Calculated properties

We ran optB88-vdW on a (10-10)-oriented surface of hexagonal Ir1 Lu1 Sn1 [P-62m, No. 189] (d_slab = 19.3 Å) (remark: doubtful: it includes the strain energy of another functional's geometry) and found that its surface energy is 1.45 J m⁻². When a (110)-oriented surface of tetragonal Bi1 Zr1 [P4/nmm, No. 129] (d_slab = 11.2 Å) is calculated with PET-OMAD-S (machine-learned potential), the surface energy is 0.76 J m⁻². When a (10-10)-oriented surface of hexagonal Fe1 Ga3 Mg2 [P6_3/mmc, No. 194] (d_slab = 9.0 Å) is calculated with r²SCAN (remark: doubtful), the surface energy is 0.73 J m⁻². We ran PBEsol on a (100)-oriented surface of tetragonal Nb2 Sc1 Si2 [P4/mbm, No. 127] (d_slab = 10.3 Å) and found that its surface energy is 2.79 J m⁻². When a (11-20)-oriented surface of rhombohedral Cd3 Mg2 S4 Te1 [R3m, No. 160] (d_slab = 4.2 Å) is calculated with HISS (remark: doubtful: it includes the strain energy of another functional's geometry), the surface energy is 0.34 J m⁻². We ran HSE06 on a (010)-oriented surface of monoclinic As1 Hg1 Sb1 Sn3 [P2_1/m, No. 11] (d_slab = 8.2 Å) (remark: doubtful: it includes the strain energy of another functional's geometry) and found that its surface energy is 0.31 J m⁻². We ran r²SCAN+D3(BJ)+SOC on a (001)-oriented surface of orthorhombic Al1 La3 Mg1 [Cmcm, No. 63] (d_slab = 5.4 Å) and found that its surface energy is 0.92 J m⁻². We ran r²SCAN+SOC on a (11-20)-oriented surface of rhombohedral Hf1 P2 Sr1 [R3m, No. 160] (d_slab = 7.6 Å) (remark: doubtful: it includes the strain energy of another functional's geometry) and found that its surface energy is 0.95 J m⁻². When a (001)-oriented surface of orthorhombic Mo1 Rh1 Ti3 [Cmcm, No. 63] (d_slab = 4.4 Å) is calculated with r²SCAN, the surface energy is 2.19 J m⁻². When a (100)-oriented surface of tetragonal N1 Ti1 V2 [P4/nmm, No. 129] (d_slab = 6.0 Å) is calculated with PET-MAD-S 1.6 (machine-learned potential), the surface energy is 2.98 J m⁻². We ran PBEsol on the (010) surface of LaInO3 [P21/m] (4.1 Å film) and found that its surface energy is 0.83 J m⁻². We ran rigid-ion Morse (force field) on a (100)-oriented surface of monoclinic Ge1 Mg2 O8 Sn2 [C2/m, No. 12] (d_slab = 15.0 Å) and found that its surface energy is 0.86 J m⁻². When a (100)-oriented surface of tetragonal Ag1 Cu7 [I4/mmm, No. 139] (d_slab = 5.5 Å) is calculated with r²SCAN, the surface energy is 1.58 J m⁻². We ran r²SCAN on a (100)-oriented surface of monoclinic Pt5 Sn1 [C2/m, No. 12] (d_slab = 16.7 Å) and found that its surface energy is 1.84 J m⁻². We ran r²SCAN+D3(BJ) on a (010)-oriented surface of orthorhombic Cd4 S4 Se1 Zn1 [Imm2, No. 44] (d_slab = 4.1 Å) and found that its surface energy is 0.49 J m⁻². When a (100)-oriented surface of tetragonal Cr1 V8 [I4/mmm, No. 139] (d_slab = 17.7 Å) is calculated with HSE06 (remark: doubtful: it includes the strain energy of another functional's geometry), the surface energy is 2.45 J m⁻². We ran PBEsol on a (100)-oriented surface of tetragonal Ge2 Ru2 Yb1 [I4/mmm, No. 139] (d_slab = 8.4 Å) and found that its surface energy is 1.97 J m⁻². We ran r²SCAN on a (11-20)-oriented surface of hematite (Fe2O3) (d_slab = 4.7 Å) and found that its surface energy is 1.39 J m⁻². Experiment gives Fe2O3 (R-3c) a mean surface energy of 1.357 J/m². When a (100)-oriented surface of orthorhombic Rh5 Ti1 [Cmmm, No. 65] (d_slab = 3.8 Å) is calculated with LDA (remark: doubtful: it includes the strain energy of another functional's geometry), the surface energy is 3.11 J m⁻². When the (11-20) surface of Pt4Cu3Al3 [P3m1] (6.2 Å film) is calculated with r²SCAN, the surface energy is 1.48 J m⁻². We ran r²SCAN on the (0001) surface of MgGa2 [P63/mmc] (10.2 Å film) and found that its surface energy is 1.40 J m⁻². When a (010)-oriented surface of orthorhombic Ni1 Ti1 [Pnma, No. 62] (d_slab = 4.1 Å) is calculated with PBEsol, the surface energy is 2.28 J m⁻². We ran PBEsol on a (100)-oriented surface of tetragonal Cu8 Se1 [I4/mmm, No. 139] (d_slab = 3.9 Å) and found that its surface energy is 1.78 J m⁻². When the (100) surface of TaRh2Zn [I4/mmm] (6.1 Å film) is calculated with BLYP (remark: doubtful: it includes the strain energy of another functional's geometry), the surface energy is 1.57 J m⁻². We ran TM on a (11-20)-oriented surface of hexagonal Au2 Mg1 Sc1 Si2 [P-6m2, No. 187] (d_slab = 4.2 Å) (remark: doubtful: it includes the strain energy of another functional's geometry) and found that its surface energy is 1.52 J m⁻². When a (010)-oriented surface of orthorhombic I2 O4 Pb3 Te1 [Amm2, No. 38] (d_slab = 8.6 Å) is calculated with HSE06, the surface energy is 0.41 J m⁻². We ran HSE12 on a (001)-oriented surface of monoclinic Br6 K2 Os1 [C2/m, No. 12] (d_slab = 11.9 Å) (remark: doubtful: it includes the strain energy of another functional's geometry) and found that its surface energy is 0.05 J m⁻². We ran r²SCAN+D4 on a (100)-oriented surface of tetragonal Ag1 Ga1 S4 Zn2 [I-42m, No. 121] (d_slab = 8.2 Å) (remark: doubtful: it includes the strain energy of another functional's geometry) and found that its surface energy is 0.91 J m⁻². When the (110) surface of MgScRhPt [F-43m] (4.5 Å film) is calculated with r²SCAN+SOC (remark: doubtful: it includes the strain energy of another functional's geometry), the surface energy is 1.52 J m⁻². When a (100)-oriented surface of tetragonal La1 Mg1 Sn1 [P4/nmm, No. 129] (d_slab = 18.4 Å) is calculated with MACE-MPA-0 (machine-learned potential), the surface energy is 0.81 J m⁻². When a (100)-oriented surface of tetragonal Mg1 Ni1 P1 [P4/nmm, No. 129] (d_slab = 5.6 Å) is calculated with HSE06 (remark: doubtful: it includes the strain energy of another functional's geometry), the surface energy is 1.16 J m⁻². We ran LDA on the (110) surface of MgPd2Sb [Fm-3m] (11.4 Å film) (remark: doubtful: it includes the strain energy of another functional's geometry) and found that its surface energy is 0.96 J m⁻².